HSE06 hybrid DFT run on FrI2K(10-10) (#166), t_film = 12.0 Å finished: conduction band minimum below the vacuum level = 1.88 eV
r2SCAN meta-GGA run on Al2HfPd8(001) (#71), t_film = 6.1 Å finished: near-Fermi-level density of states (DOS, window half-width ≈ 0.2 eV) = 0.402 states/eV per atom
r2SCAN meta-GGA run on AlSc4Zn3(11-20) (#166), t_film = 7.0 Å finished: work function = 4.00 eV
rev-vdW-DF2 run on Al2Te3 (aluminum telluride) (#9), (010) face, t_film = 6.3 Å finished: calculated bandgap = 1.06 eV; vs observed: bulk Al2Te3 (phase not stated): band gap 2.4 eV
N12 run on Ga5GeHf6Ta4 (#38), distant dopant pair finished: near-Fermi-level density of states (DOS, window half-width ≈ 0.4 eV) = 0.470 states/eV per atom
vdW-DF-cx run on IrSnZr (#190), substitutional Au on the Ir site (AuIr) (10-fold site), 1 in every 12 substituted finished: near-Fermi-level density of states (DOS, window half-width ≈ 0.4 eV) = 0.361 states/eV per atom
PET-OMat-S (machine-learned potential) run on G-phase Al16Co7Ti6, neutral Co vacancy (VCo) (site 1 of 2), 29-atom supercell, referenced to the pure elements finished: defect formation enthalpy ΔH_f = 1.24 eV
r2SCAN meta-GGA run on TiV7 (#166), neutral vanadium vacancy (Vac_V) (next to 1 Ti and 7 V), 32-atom simulation cell finished: near-Fermi-level density of states (DOS, window half-width ≈ 0.4 eV) = 1.464 states/eV per atom
r2SCAN meta-GGA run on NbS8SnW2 (#156) finished: near-Fermi-level density of states (DOS, window half-width ≈ 0.4 eV) = 0.226 states/eV per atom
DFT-LDA run on orthorhombic ruthenium diboride finished: near-Fermi-level density of states (DOS, window half-width ≈ 0.4 eV) = 0.258 states/eV per atom
DFT-LDA run on CrV5(100) (#65), t_film = 8.3 Å (remark: doubtful: it includes the strain energy of another functional's geometry) finished: surface energy σ = 2.91 J/m²
DFT (PBEsol) run on V4AgTe8 (I-4m2) finished: near-Fermi-level density of states (DOS, window half-width ≈ 0.4 eV) = 0.567 states/eV per atom, spin polarization near the Fermi level = 18.99 %, highest spin moment of any atom = 1.585 μ_B
DFT (PBEsol) run on Mg3HgO2S2 (C2) finished: cell volume per atom = 17.4 Å³ per atom
MS-PBEl run on ZnSiO3 (zinc metasilicate) (#72), substitutional Be on the Si site (BeSi), 1 in every 8 substituted finished: total spin magnetic moment of the cell = 2 μ_B, highest spin moment of any atom = 0.432 μ_B
N12 run on CuHf4Pd(110) (#123), t_film = 11.2 Å (remark: doubtful: it includes the strain energy of another functional's geometry) finished: surface energy σ = 2.07 J/m²
DFT (PBEsol) run on Co3Ge4HfPd3 (#6) finished: formation enthalpy = -0.43 eV per atom
MACE-MPA-0 (machine-learned potential) run on Zr6PtSb2 (P31m), In substituting for Sb, 1 in 12 finished: energy of substitution = 1.29 eV
AM05 run on Al2AsGa3InP3Sb2 (#1) finished: calculated bandgap = 0.21 eV
SevenNet-0 (machine-learned potential) run on Sc2CuNi5Ge (Cm) finished: G_H = 35.46 GPa, Hill Young's modulus E_H = 98.04 GPa, max. Γ phonon freq. (computed cell) = 337.1 1/cm, mixing energy relative to Sc2Ni6Ge and Sc2Cu6Ge in the C2/m structure = -6.196 meV atom⁻¹, Poisson's ratio from the Hill-averaged bulk and shear moduli = 0.382, polycrystalline longitudinal sound velocity = 5.158 km/s
rev-vdW-DF2 run on CaHfO5Si (#15) (remark: doubtful: it includes the strain energy of another functional's geometry) finished: formation enthalpy = -3.43 eV per atom
DFT (PBEsol) run on Al7Au2Sr3 (#12) finished: near-Fermi-level density of states (DOS, window half-width ≈ 0.4 eV) = 0.427 states/eV per atom
HSE06 hybrid DFT run on Ti2In (I4/mmm), Pb substituting for In, 1 in 9 finished: near-Fermi-level density of states (DOS, window half-width ≈ 0.4 eV) = 0.580 states/eV per atom
DFT (PBEsol) run on LaO3Sr2 (#12) finished: cell volume per atom = 16.7 Å³ per atom
r2SCAN-L run on Ti2Co3Al3 (P4mm), neutral Co vacancy (next to 2 Al, 6 Co and 4 Ti), 32-atom cell finished: near-Fermi-level density of states (DOS, window half-width ≈ 0.4 eV) = 0.667 states/eV per atom